Simulation summary

r²SCAN predicts that cubic In2Au (space group Fm-3m) has an E_form of -0.3 eV/atom. In experiments on it, the formation enthalpy is -18 kcal/mol (298.15 K).

WC gives orthorhombic Ga2CuBa (space group Cmcm) (remark: doubtful: it includes the strain energy of another functional's geometry) an E_form of -0.4 eV/atom.